DFT results

orthorhombic LaCrO3 by r²SCAN → density 6.76 g/cm³, energy above competing phases -128 meV/atom, cohesive energy 6.37 eV/atom; vs lab value: density 6.773 g/cm³ (perovskite, from unit-cell volume)
beta-SiB3 (1 0 1) by r²SCAN → surface energy 2.21 J/m2
Rb3Ag3Bi2 in R-3m by HSE06 → computed least direct gap 1.80 eV
Co5SiB2 in I4/mcm, (103) surface by r²SCAN → surface energy 2.48 J/m2